Simulation summary

With HISS, we obtain for N on O's site in amorphous InGaZnO4 (at an O site originally bonded to Zn at 1.91 Å, In at 2.09 Å, In at 2.18 Å, In at 2.27 Å, Fermi level at the conduction band minimum, against ½N2 and ½O2) (remark: a learned potential made the glass; not checked against measurements, and a related check on crystals missed; one site in one model) a ΔE_f (charge +1) of 7.32 eV and a ΔE_f (charge -1) of 3.42 eV.
With r2SCAN+rVV10, we obtain for a surface Ru atom (bonded to 2 H and 9 Ru; level with the adsorbate-free surface's top heavy atom; one of 2 alike) beside reacted hexafluorobutadiene (turned into C4HF6 (with H from the slab, on Ru)) on H-covered Ru(0001) (θ = 1 ML, fcc sites) (θ = 0.99 nm⁻²) (remark: other products may be lower) a d_min(Ru–H) of 1.88 Å, a max. Ru-H bond distance of 1.90 Å, a shortest Ru-Ru bond distance of 2.57 Å and a largest bond length d(Ru–Ru) of 2.72 Å.
With binary-encounter-Bethe (BEB) theory on Hartree-Fock orbitals with an ωB97M-V threshold, we obtain for gaseous Zn(EtCp)2 (name: bis(ethylcyclopentadienyl)zinc) (remark: not checked against measurements) a σ_ion (total, electron impact, 50 eV) of 32.6 Å², a σ_ion (total, electron impact, 70 eV) of 34.6 Å², a σ_ion (total, electron impact, 100 eV) of 33.8 Å², a σ_ion (total, electron impact, 200 eV) of 27.1 Å², a σ_ion (total, electron impact, 500 eV) of 16.1 Å² and a σ_ion (total, electron impact, 1000 eV) of 9.90 Å².
With DD-r2SCAN, we obtain for a Na_{Mg}-Vac_{Mg} pair in rock salt MgO (most stable configuration of each charge state) (remark: the supercell may bias an open shell's anisotropy; not checked against measurements) a min. slope of formation energy vs. (001) biaxial tensile strain across orientational variants of the defect, charge 0 of -148 meV/%, an upper bound over defect orientations of the formation energy change per unit tensile biaxial strain in the (001) plane, defect charge 0 of -103 meV/%, a strain derivative of the defect formation energy for uniaxial stress along [110] (tensile strain positive), charge state 0, minimum over defect orientations of -67 meV/% and a dE_f/dε for uniaxial stress ∥ [110] (ε > 0 in tension, q = 0, max. over orientations) of -35 meV/%.
Calculations on the reaction O-H* + MoO2Cl2 → O-MoO2Cl* + HCl at a full inhibitor layer of pyridine (bound by pyridine → pyridine*; 0.9 per nm²) on a-Al2O3 (7.2 OH/nm²) (A = 1.11 nm², P = 10 Pa) with transition-state theory on ωB97M-V//r2SCAN+rVV10 (remark: not checked against measurements; one patch of a glass that a learned potential made; the slab has a lower form; with estimated vibrations) yield a k_B T² d ln k/dT for the reaction from the adsorbed state at 400 °C of 1.01 eV, a decadic logarithm of the rate coefficient in s⁻¹ for reaction out of the adsorbed state at 400 °C of 5.7 and a log10 γ (γ = reaction probability per collision) at 400 °C of 0.0.
Calculations on wurtzite GaN with Gd on 8.33% of the cation sites ((0001) film at -1% biaxial strain, one quasi-random Ga44Gd4N48 cell) with r2SCAN+rVV10 (remark: not checked against measurements) yield an electromechanical coupling coefficient k_t² of 2.1 %.
With PBEsol + harmonic transition-state theory on rescaled r2SCAN geometries and vibrations, we obtain for H_{i} migration in molybdenum phosphide (MoP) (#187) (direction of maximum diffusivity [001], in H2 at 1 bar, extrapolated from infinite dilution, quantum tunneling and compound phases not considered) (remark: not checked against measurements) a log₁₀ of the permeability Φ (atoms m⁻¹ s⁻¹) at 100 °C of -3.0, a log₁₀ of the permeability Φ (atoms m⁻¹ s⁻¹) at 400 °C of 6.9 and a log₁₀ of the permeability Φ (atoms m⁻¹ s⁻¹) at 800 °C of 11.6.
With r2SCAN+rVV10, we obtain for SiCl4 on an otherwise clean Mo(110) surface (not dissociated, surface concentration 0.89E14 cm-2) (remark: at best metastable, as a reacted form is lower in r2SCAN+rVV10) a Bader charge on the adsorbate (net, positive for electron loss) of -0.17 e and a work function change upon adsorption of -0.89 eV.